Formula & Space group & Functional & Result \\
\hline
O1-NiO2 & #164 & GW (G0W0 from r2SCAN) & calculated smallest valence-to-conduction band separation at the same k-point 2.12 eV; spectral weight of the quasiparticle peak at the VBM 0.66; quasiparticle weight at the conduction band minimum 0.67 \\
Ta5Ga2Sb & Fmmm & r2SCAN meta-GGA & ΔEf -0.27 eV/atom \\
As1 Co1 Ge1 Pt1 & #156 & r2SCAN meta-GGA & ΔEf -0.25 eV/atom \\
P1 Sc1 Zr1 & #62 & r2SCAN meta-GGA & ΔEf -1.15 eV/atom \\
Co1 Ni1 P2 S6 & #5 & HSE06 hybrid DFT & calculated bandgap energy 2.87 eV \\
Ba3 Cr7 La7 O30 Ti3 & #1 & r2SCAN+U & K/G 1.86; longitudinal sound velocity vL 6.98 km/s; shear wave velocity 3.91 km/s; average speed of sound 4.35 km/s; T_Debye 565 K; glass limit of κ_lat 1.6 W/m·K \\
B1 Co1 N1 Sc1 & #129 & r2SCAN meta-GGA & μ0M 0.026 T; spin polarisation at the Fermi level -18 % \\
Ag1 Cs2 H6 Rh1 & #164 & r2SCAN meta-GGA & C11 30.9 GPa; C12 12.9 GPa; C13 1.8 GPa; C33 114 GPa; C44 2.6 GPa; C14 -0.6 GPa \\
Mn5SiC & Cmcm & r2SCAN meta-GGA & electronic DOS at the Fermi energy 0.56 per eV per atom \\
HfZr2B6 & P6/mmm & r2SCAN meta-GGA & bulk modulus B 248 GPa \\
Pd4CuInP & P4/mmm & r2SCAN meta-GGA & Pd 4d projected DOS at the Fermi level (states/eV per Pd atom) 0.21; Cu 3d projected DOS at the Fermi level (states/eV per Cu atom) 0.077; In 5s projected DOS at the Fermi level (states/eV per In atom) 0.044; In 5p projected DOS at the Fermi level (states/eV per In atom) 0.34; P 3p projected DOS at the Fermi level (states/eV per P atom) 0.37 \\
As2 Ba1 Rh1 Ru1 & #119 & r2SCAN meta-GGA & V/N 21.5 Å³/atom \\
Ag2 Ge1 S2 Te1 & #44 & r2SCAN+rVV10 & effective mass of electrons 0.13 m_0 \\
Cl6 Cs2 Pb1 Yb1 & #225 & r2SCAN+rVV10 & energy above the ground-state hull 26 meV per atom; energy of cohesion 3.69 eV/atom; theoretical density 4.28 g/cm³; formation energy E_f calculated with spin–orbit coupling (SOC) -2.175 eV/atom \\
Ba1 H6 O6 Sn1 & #14 & r2SCAN meta-GGA & 5p-projected electron count per Ba site in the occupied bands 5.9; centroid of the occupied Ba 5p PDOS (E_VBM = 0) -9.62 eV; 5s-projected electron count per Sn site in the occupied bands 0.7; centroid of the occupied Sn 5s PDOS (E_VBM = 0) -6.29 eV; 5p-projected electron count per Sn site in the occupied bands 1.0; centroid of the occupied Sn 5p PDOS (E_VBM = 0) -3.66 eV \\
Ca1 Hf1 Pt2 Ti1 & #119 & r2SCAN meta-GGA & electronic density of states N(EF) with SO coupling 0.45 per eV per atom; cohesive energy including spin-orbit coupling 5.51 eV/atom \\
SrUBr6 & C2/c & r2SCAN+rVV10 & n-type DOS effective mass 16 m_0; effective conduction band density of states (300 K) 1.6e+21 cm⁻³; gap to the next-higher conduction band in the same spin channel 0.00 eV; energy offset to the CBM of the other spin channel 0.95 eV; effective hole mass for density of states calculations 18 m_0; valence-band effective DOS at 300 K 1.9e+21 cm⁻³ \\
C11H12ClO4P & #2 & r2SCAN+rVV10 & C24 -3.3 GPa; C25 1.4 GPa; C26 -3.2 GPa; C34 4.7 GPa; C35 1.0 GPa; C36 -0.4 GPa \\
Mo1 Si1 V1 & #189 & r2SCAN meta-GGA & intensity reflection coefficient at 450 nm 54 %; intensity reflection coefficient at 550 nm 56 %; intensity reflection coefficient at 633 nm 65 %; intensity reflection coefficient at 650 nm 64 % \\
Y4Fe2Ga5 & P2/m & r2SCAN meta-GGA & modulus of rigidity 32.2 GPa; elastic modulus (E) 84.1 GPa; Poisson's ratio 0.31; theoretical density 5.81 g/cm³; incompressibility K 71.7 GPa; Ranganathan–Ostoja-Starzewski anisotropy index 0.77 \\
Cu5 Mg4 Sc1 & #123 & r2SCAN meta-GGA & 3d-projected electron count per Sc site in the occupied bands 2.0; scandium 3d band centre (filled states only, Fermi level at zero) -1.92 eV; 3d-projected electron count per Cu site in the occupied bands 9.8; copper 3d band centre (filled states only, Fermi level at zero) -3.19 eV \\
ZrMoSi & I4/mmm & r2SCAN meta-GGA & volume-specific absorption cross-section σ_abs/V of a small sphere in H₂O (400–700 nm) 13 μm²/μm³; volume-specific absorption cross-section σ_abs/V of a small sphere in H₂O (700–1350 nm) 4.1 μm²/μm³ \\
Y4CTeSe2 & P2/m & r2SCAN meta-GGA & distance between the nearest yttrium and carbon atoms 2.51 Å; distance between the nearest yttrium and selenium atoms 2.80 Å; distance between the nearest yttrium and tellurium atoms 2.98 Å \\
Au6 Ca2 La1 & #191 & r2SCAN meta-GGA & width of the energy range where the principal components of Re ε differ in sign 0.00 eV; absorptive part ε2 of the interband dielectric function averaged from 800 to 2500 nm 21 \\
Li3 O12 Pa1 Ti4 & #204 & HSE06 hybrid DFT & calculated smallest valence-to-conduction band separation at the same k-point 3.11 eV; calculated energy gap including spin-orbit interaction 3.08 eV; calculated Eg^dir (with SOC) 3.11 eV \\
Ge3 La2 Ni4 Pd1 & #115 & r2SCAN meta-GGA & 5d-projected electron count per La site in the occupied bands 2.2; lanthanum 5d band centre (filled states only, Fermi level at zero) -2.76 eV; 4f-projected electron count per La site in the occupied bands 0.2; lanthanum 4f band centre (filled states only, Fermi level at zero) -1.87 eV; 3d-projected electron count per Ni site in the occupied bands 8.9; nickel 3d band centre (filled states only, Fermi level at zero) -1.84 eV \\
As1 Cu2 Fe1 O6 & #1 & r2SCAN+U & effective electron mass at 20° to the [1−11] direction 7.9 m_0; effective electron mass at 15° to the [11−1] direction 20 m_0; effective electron mass at 4° to the [1−1−1] direction 34 m_0 \\
YFeF6 & Fm-3m & r2SCAN+U & net magnetization 0.00 μ_B/atom \\
Ga2 Gd3 In1 Mg3 & #189 & r2SCAN meta-GGA & V/N 23.9 Å³/atom \\
C12H20CoN2O12 & #2 & r2SCAN+U+rVV10 & pressure coefficient of the band gap dE_g/dP -111 meV/GPa; calculated dE_g/d ln V 2.11 eV; calculated direct-gap volume deformation potential aV 2.09 eV; d ln μ/d ln V of the magnetic moment μ -0.01; incompressibility K 19.0 GPa \\
Ce2 Li3 Pa1 Se6 & #12 & r2SCAN meta-GGA & 5d-projected electron count per Ce site in the occupied bands 1.8; 4f-projected electron count per Ce site in the occupied bands 1.3; cerium 4f band centre (filled states only, Fermi level at zero) -0.85 eV; 6d-projected electron count per Pa site in the occupied bands 2.3; 5f-projected electron count per Pa site in the occupied bands 1.9; protactinium 5f band centre (filled states only, Fermi level at zero) -1.13 eV \\
Ga1 La2 Ni9 & #65 & r2SCAN meta-GGA & site-resolved magnetic moment (La) -0.04 μB \\